First-principles data

Within r2SCAN meta-GGA, Ni3Sn7 [Im-3m] is found to have a r2SCAN superconducting gap anisotropy on the Fermi surface of 23 %, a r2SCAN superconducting coherence length in the clean limit of 91 nm, a r2SCAN London penetration depth λ_L in the clean limit of 66 nm, a r2SCAN-calculated λ × mean-squared phonon energy of 93 meV² and an Allen–Dynes logarithmic average frequency of 8.0 meV.